Computed values

crystal  space group  system  theory  remark  E_f [eV]
HfWC  P3m1  neutral carbon vacancy, 27-atom supercell, referenced to the pure elements  LAK  doubtful: it includes the strain energy of another functional's geometry  2.75
Ge₃Si₃C₂  P3m1  neutral germanium vacancy (next to 1 C), 32-atom supercell, referenced to the pure elements  r²SCAN  doubtful: it includes the strain energy of another functional's geometry  -0.72
TaWS₄  P6̄m2  neutral sulfur vacancy (next to 3 Ta), 24-atom supercell, referenced to the pure elements  MACE-MPA-0 (machine-learned potential)  doubtful: it includes the strain energy of another functional's geometry  2.18
Ti₈C₅  R3̄m  neutral titanium vacancy (3-fold site), in the titanium-rich limit, using a cell of 26 atoms  SevenNet-l3i5 (machine-learned potential)  -  3.50
WSiC2  P63mc  neutral Si interstitial, 32-atom cell, from the pure elements  GGA-PBE  doubtful: it includes the strain energy of another functional's geometry  1.69
Pt₁₀HgPbSi₂  Pmmm  neutral silicon vacancy, 28-atom supercell, referenced to the pure elements  GGA-PBE  doubtful: it includes the strain energy of another functional's geometry  3.70
ZrMo₂  I4₁/amd  neutral zirconium vacancy, biaxially strained by -0.8% in the (001) plane, supercell of 24 atoms, zirconium-rich  GGA-PBEsol  -  5.60
Ti₂WSi₆  C222  neutral titanium-on-tungsten antisite defect, 36-atom supercell, referenced to the pure elements  GGA-PBEsol  -  -0.61
C₅Si  P3m1  neutral carbon vacancy (site 2 of 5), biaxial ε_∥ = +0.75% in (0001) ({111} in cubic indices), 54 atoms/cell, Si-rich chemical potentials  r²SCAN  doubtful: it includes the strain energy of another functional's geometry  1.13
AlCu  P1̄  neutral aluminum vacancy (next to 6 Al and 6 Cu), in the aluminum-rich limit, using a cell of 30 atoms  PET-OMat-S (machine-learned potential)  -  0.98
GeSb₂Se₄  -  neutral selenium vacancy (site 3 of 4) in a sheet, 28-atom supercell, referenced to the pure elements  PET-OMat-S (machine-learned potential)  doubtful: it includes the strain energy of another functional's geometry  1.58
Ni₂In₃  P3̄m1  neutral indium-on-nickel antisite defect, in the nickel-rich limit, using a cell of 30 atoms  MACE-MPA-0 (machine-learned potential)  -  2.06
Ta2O5  Cmmm  neutral O vacancy (site 1 of 3), under -1% of biaxial strain in the (001) plane, 28-atom cell, Ta-rich  SevenNet-0 (machine-learned potential)  -  0.93
Sr₂TiTaO₆  P4/mmm  neutral oxygen vacancy (next to 2 Ti), 30-atom supercell, referenced to the pure elements  vdW-DF-C09  doubtful: it includes the strain energy of another functional's geometry  7.10
Au₂BiSbTe₄  P1  neutral fluorine in an interstitial position, 32-atom supercell, referenced to the pure elements  GGA-PBE  -  -2.21
Ti₂HfCN₂  P3̄m1  neutral carbon vacancy, 24-atom supercell, referenced to the pure elements  DFT-LDA  -  1.23
TaWMo  I4mm  neutral molybdenum-on-tantalum antisite defect, 27-atom supercell, referenced to the pure elements  DFT-LDA  doubtful: it includes the strain energy of another functional's geometry  0.54
Ta₃Mn₃Sb₂  Pmm2  neutral manganese vacancy (14-fold site), 32-atom supercell, referenced to the pure elements  MACE-MPA-0 (machine-learned potential)  -  0.62
Sr₄Au₄AsPBi₂  Imm2  neutral bismuth vacancy, 24-atom supercell, referenced to the pure elements  SevenNet-0 (machine-learned potential)  -  0.77
rhombohedral Al₄C₃  -  neutral aluminum self-interstitial, biaxially strained by +1.5% in the (0001) plane, supercell of 49 atoms, aluminum-rich  MACE-MPA-0 (machine-learned potential)  -  1.68
InGaS₂  P6̄m2  neutral gallium vacancy, 32-atom supercell, referenced to the pure elements  PET-OMat-S+D3(BJ) (machine-learned potential)  -  2.91
Mg3Zn4O7  R3m  neutral Zn vacancy (site 1 of 4), 42-atom cell, from the pure elements  PW91  doubtful: it includes the strain energy of another functional's geometry  6.00
Ga₄Al₃As₇  Cm  neutral aluminum vacancy (site 1 of 3), 28-atom supercell, referenced to the pure elements  DFT-LDA  -  3.77
Y3GaAlN5  Cm  neutral Y vacancy (site 3 of 3), 30-atom cell, from the pure elements  GGA-PBEsol  -  7.88
LaAlSi  I4₁md  neutral lanthanum vacancy, 30-atom supercell, referenced to the pure elements  SevenNet-0 (machine-learned potential)  -  3.06
NbMoN₂  P6̄m2  neutral hydrogen in an interstitial position, 36-atom supercell, referenced to the pure elements  GGA-PBEsol  -  1.32
Al2PAs  R3m  neutral Al vacancy (next to 1 As and 3 P), 28-atom cell, from the pure elements  DFT-LDA  doubtful: it includes the strain energy of another functional's geometry  5.17
Cd₃HgZn₄Se₈  R3m  neutral cadmium self-interstitial, 32-atom supercell, referenced to the pure elements  GGA-PBE  -  1.44
YNbO₄  P2/c  neutral yttrium vacancy, 24-atom supercell, referenced to the pure elements  GGA-PBEsol  -  14.77
ScInAlN₃  P3m1  neutral aluminum vacancy, 24-atom supercell, referenced to the pure elements  r²SCAN  doubtful: it includes the strain energy of another functional's geometry  7.76
trigonal Te  P3121  neutral Li interstitial, 27-atom cell, from the pure elements  PBE+D3  doubtful: it includes the strain energy of another functional's geometry  -0.66
Nb  -  neutral nitrogen in an interstitial position, 32-atom supercell, referenced to the pure elements  GGA-PBEsol  -  -2.88